Simulation summary

compound, case, functional, remark, work function [eV]
ZrGe3, "(001) surface slab, roughly 10 Å in thickness, outermost Zr sites occupied by Hf", HSE06 hybrid DFT, doubtful: this k-mesh is coarse for a metal, 4.32